Simulation summary

Calculations on ScYCs₂Se₄ (P3̄m1, trigonal) (on the lattice of Cs2YScS4) with r2SCAN yield a stiffness matrix element C33 of 122.6 GPa, a stiffness matrix element C44 of 40.31 GPa, a VRH Poisson's ratio of 0.291, an aggregate compressional wave velocity V_P of 4.459 km s⁻¹, a S-wave velocity of the polycrystalline material of 2.420 km s⁻¹ and a Debye temperature from elastic constants of 266.1 K.
With PBEsol, we obtain for NpSi₃ (P4/mmm, tetragonal) a stiffness matrix element C33 of 260.5 GPa, a stiffness matrix element C44 of 121.8 GPa, a largest atomic spin magnetic moment of 2.246 Bohr magnetons, a VRH Poisson's ratio of 0.184, an aggregate compressional wave velocity V_P of 5.505 km s⁻¹ and a S-wave velocity of the polycrystalline material of 3.427 km s⁻¹.
With r2SCAN, we obtain for MgScBi (P4/nmm) a stiffness matrix element C33 of 111.1 GPa, a stiffness matrix element C44 of 20.37 GPa, a VRH Poisson's ratio of 0.268, an aggregate compressional wave velocity V_P of 3.632 km s⁻¹, a S-wave velocity of the polycrystalline material of 2.045 km s⁻¹ and a Debye temperature from elastic constants of 230.3 K.
With PBEsol, we obtain for TiPd7 (P-6m2) a stiffness matrix element C33 of 338.0 GPa, a stiffness matrix element C44 of 45.88 GPa, a VRH Poisson's ratio of 0.366, an aggregate compressional wave velocity V_P of 5.013 km s⁻¹, a S-wave velocity of the polycrystalline material of 2.303 km s⁻¹ and a Debye temperature from elastic constants of 316.5 K.
Calculations on Pt₂MoCrTi₄ (P4/mmm, tetragonal) (on the lattice of Ti4CrMoCo2) with PBEsol yield a stiffness matrix element C33 of 431.5 GPa, a stiffness matrix element C44 of 81.35 GPa, a VRH Poisson's ratio of 0.364, an aggregate compressional wave velocity V_P of 5.940 km s⁻¹, a S-wave velocity of the polycrystalline material of 2.747 km s⁻¹ and a Debye temperature from elastic constants of 386.8 K.
With rVV10, we obtain for Hf2TaPtS8 (P3m1) a stiffness matrix element C33 of 43.79 GPa, a stiffness matrix element C44 of 12.95 GPa and a VRH Poisson's ratio of 0.241.
Calculations on CdMg5Te6 (P3m1) with HSE06 yield a stiffness matrix element C33 of 62.83 GPa, a stiffness matrix element C44 of 12.10 GPa, a VRH Poisson's ratio of 0.337, an aggregate compressional wave velocity V_P of 3.716 km s⁻¹, a S-wave velocity of the polycrystalline material of 1.845 km s⁻¹ and a Debye temperature from elastic constants of 190.3 K.
Calculations on SiGeO4 (P-3m1) with rVV10 yield a stiffness matrix element C33 of 44.35 GPa, a stiffness matrix element C44 of 7.34 GPa and a VRH Poisson's ratio of 0.264.
Calculations on Sc2Rh4TlAl (P4/mmm) with PBEsol yield a stiffness matrix element C33 of 237.5 GPa, a stiffness matrix element C44 of 93.67 GPa, a VRH Poisson's ratio of 0.302, an aggregate compressional wave velocity V_P of 5.321 km s⁻¹, a S-wave velocity of the polycrystalline material of 2.835 km s⁻¹ and a Debye temperature from elastic constants of 378.1 K.
Calculations on Pt4Au3Sn (I4/mmm) with PBEsol yield a stiffness matrix element C33 of 246.7 GPa, a stiffness matrix element C44 of 65.15 GPa, a VRH Poisson's ratio of 0.404, an aggregate compressional wave velocity V_P of 3.786 km s⁻¹, a S-wave velocity of the polycrystalline material of 1.523 km s⁻¹ and a Debye temperature from elastic constants of 202.5 K.
With PBEsol, we obtain for MgB₂SiN₄ (I4̄2m, tetragonal) a stiffness matrix element C33 of 466.9 GPa, a stiffness matrix element C44 of 198.9 GPa, a VRH Poisson's ratio of 0.246, an aggregate compressional wave velocity V_P of 11.97 km s⁻¹, a S-wave velocity of the polycrystalline material of 6.951 km s⁻¹ and a Debye temperature from elastic constants of 1145 K.
With HSE06, we obtain for ordered Mg₀.₅Cd₀.₅Te (P4̄m2, tetragonal) a stiffness matrix element C33 of 49.06 GPa, a stiffness matrix element C44 of 19.61 GPa, a VRH Poisson's ratio of 0.336, an aggregate compressional wave velocity V_P of 3.486 km s⁻¹, a S-wave velocity of the polycrystalline material of 1.731 km s⁻¹ and a Debye temperature from elastic constants of 177.7 K.
With r2SCAN, we obtain for AgKC₂ (P4₂/mmc, tetragonal) a stiffness matrix element C33 of 14.59 GPa, a stiffness matrix element C44 of 1.93 GPa and a VRH Poisson's ratio of 0.306.
Calculations on ZrMgTe₂ (P6₃/mmc, hexagonal) with PBEsol yield a stiffness matrix element C33 of 117.8 GPa, a stiffness matrix element C44 of 50.68 GPa, a VRH Poisson's ratio of 0.280, an aggregate compressional wave velocity V_P of 4.339 km s⁻¹, a S-wave velocity of the polycrystalline material of 2.401 km s⁻¹ and a Debye temperature from elastic constants of 273.5 K.
Calculations on Ni₆AlZr (P4/mmm, tetragonal) (on the lattice of ZrCoNi6) with r2SCAN yield a stiffness matrix element C33 of 276.4 GPa, a stiffness matrix element C44 of 126.5 GPa, a VRH Poisson's ratio of 0.315, an aggregate compressional wave velocity V_P of 6.160 km s⁻¹, a S-wave velocity of the polycrystalline material of 3.202 km s⁻¹ and a Debye temperature from elastic constants of 468.8 K.
With PBEsol, we obtain for InNiMg₅ (P4/mmm, tetragonal) a stiffness matrix element C33 of 74.33 GPa, a stiffness matrix element C44 of 35.92 GPa, a VRH Poisson's ratio of 0.251, an aggregate compressional wave velocity V_P of 5.143 km s⁻¹, a S-wave velocity of the polycrystalline material of 2.964 km s⁻¹ and a Debye temperature from elastic constants of 359.9 K.
Calculations on Nb₃HfN₂ (P4mm, tetragonal) with HSE06 yield a stiffness matrix element C33 of 414.0 GPa, a stiffness matrix element C44 of 101.2 GPa, a VRH Poisson's ratio of 0.281, an aggregate compressional wave velocity V_P of 6.271 km s⁻¹, a S-wave velocity of the polycrystalline material of 3.462 km s⁻¹ and a Debye temperature from elastic constants of 481.2 K.
Calculations on BaRu2SbP (I4mm) (on the lattice of BaRu2AsP) with HSE06 yield a stiffness matrix element C33 of 97.49 GPa, a stiffness matrix element C44 of 53.81 GPa, a VRH Poisson's ratio of 0.291, an aggregate compressional wave velocity V_P of 4.706 km s⁻¹, a S-wave velocity of the polycrystalline material of 2.555 km s⁻¹ and a Debye temperature from elastic constants of 310.8 K.
With PBEsol, we obtain for KGaPbS4 (I-4) (on the lattice of KGaSnS4) a stiffness matrix element C33 of 21.71 GPa, a stiffness matrix element C44 of 7.24 GPa, a VRH Poisson's ratio of 0.305, an aggregate compressional wave velocity V_P of 2.826 km s⁻¹, a S-wave velocity of the polycrystalline material of 1.497 km s⁻¹ and a Debye temperature from elastic constants of 164.4 K.
Calculations on Pt₃TaS₃Se₅ (P3m1, trigonal) with rVV10 yield a stiffness matrix element C33 of 36.76 GPa, a stiffness matrix element C44 of 18.84 GPa and a VRH Poisson's ratio of 0.257.
With r2SCAN, we obtain for Sc₆C (P3̄1m, trigonal) a stiffness matrix element C33 of 131.1 GPa, a stiffness matrix element C44 of 15.80 GPa, a VRH Poisson's ratio of 0.320, an aggregate compressional wave velocity V_P of 5.536 km s⁻¹, a S-wave velocity of the polycrystalline material of 2.846 km s⁻¹ and a Debye temperature from elastic constants of 336.9 K.
Calculations on TaNi7 (P-6m2) with PBEsol yield a stiffness matrix element C33 of 415.6 GPa, a stiffness matrix element C44 of 72.64 GPa, a VRH Poisson's ratio of 0.332, an aggregate compressional wave velocity V_P of 5.684 km s⁻¹, a S-wave velocity of the polycrystalline material of 2.851 km s⁻¹ and a Debye temperature from elastic constants of 426.1 K.
Calculations on Mg2Pt9Ru (P4/mmm) with HSE06 yield a stiffness matrix element C33 of 326.8 GPa, a stiffness matrix element C44 of 104.0 GPa, a VRH Poisson's ratio of 0.325, an aggregate compressional wave velocity V_P of 4.476 km s⁻¹, a S-wave velocity of the polycrystalline material of 2.277 km s⁻¹ and a Debye temperature from elastic constants of 308.6 K.
With AM05, we obtain for Tl₃Pt₂ (P3̄m1, trigonal) a stiffness matrix element C33 of 182.5 GPa, a stiffness matrix element C44 of 31.48 GPa, a VRH Poisson's ratio of 0.376, an aggregate compressional wave velocity V_P of 2.937 km s⁻¹, a S-wave velocity of the polycrystalline material of 1.308 km s⁻¹ and a Debye temperature from elastic constants of 157.1 K.
With HSE06, we obtain for BaS (P6₃/mmc, hexagonal) a stiffness matrix element C33 of 101.3 GPa, a stiffness matrix element C44 of 23.51 GPa, a VRH Poisson's ratio of 0.272, an aggregate compressional wave velocity V_P of 4.107 km s⁻¹, a S-wave velocity of the polycrystalline material of 2.297 km s⁻¹ and a Debye temperature from elastic constants of 239.0 K.
Calculations on AlRhMg₂ (P6₃/mmc, hexagonal) with PBEsol yield a stiffness matrix element C33 of 105.7 GPa, a stiffness matrix element C44 of 42.43 GPa, a VRH Poisson's ratio of 0.306, an aggregate compressional wave velocity V_P of 5.744 km s⁻¹, a S-wave velocity of the polycrystalline material of 3.037 km s⁻¹ and a Debye temperature from elastic constants of 390.4 K.
With HSE06, we obtain for AlAsS4 (I-4) a stiffness matrix element C33 of 37.79 GPa, a stiffness matrix element C44 of 22.75 GPa, a VRH Poisson's ratio of 0.221, an aggregate compressional wave velocity V_P of 3.938 km s⁻¹, a S-wave velocity of the polycrystalline material of 2.357 km s⁻¹ and a Debye temperature from elastic constants of 266.8 K.
Calculations on GaLaB₂O₆ (R3̄, rhombohedral) with PBEsol yield a stiffness matrix element C33 of 173.5 GPa, a stiffness matrix element C44 of 47.26 GPa, a VRH Poisson's ratio of 0.348, an aggregate compressional wave velocity V_P of 6.756 km s⁻¹, a S-wave velocity of the polycrystalline material of 3.260 km s⁻¹ and a Debye temperature from elastic constants of 491.6 K.
Calculations on Hf₂Se (P6₃/mmc, hexagonal) with r2SCAN yield a stiffness matrix element C33 of 272.5 GPa, a stiffness matrix element C44 of 97.83 GPa, a VRH Poisson's ratio of 0.251, an aggregate compressional wave velocity V_P of 4.394 km s⁻¹, a S-wave velocity of the polycrystalline material of 2.534 km s⁻¹ and a Debye temperature from elastic constants of 304.2 K.
Calculations on Mn5Pt4Au (P4/mmm) with r2SCAN (remark: not the ground state) yield a stiffness matrix element C33 of 207.4 GPa, a stiffness matrix element C44 of 94.26 GPa, a largest atomic spin magnetic moment of 4.203 Bohr magnetons, a VRH Poisson's ratio of 0.313, an aggregate compressional wave velocity V_P of 4.369 km s⁻¹ and a S-wave velocity of the polycrystalline material of 2.281 km s⁻¹.
With r2SCAN, we obtain for Rh₇V (P6̄m2, hexagonal) (on the lattice of VCo7) a stiffness matrix element C33 of 1249 GPa, a stiffness matrix element C44 of 193.3 GPa, a VRH Poisson's ratio of 0.343, an aggregate compressional wave velocity V_P of 8.634 km s⁻¹, a S-wave velocity of the polycrystalline material of 4.218 km s⁻¹ and a Debye temperature from elastic constants of 637.2 K.
With HSE06+D3(BJ), we obtain for W₅Se₂ (I4/mmm, tetragonal) a stiffness matrix element C33 of 183.6 GPa, a stiffness matrix element C44 of 5.47 GPa and a VRH Poisson's ratio of 0.361.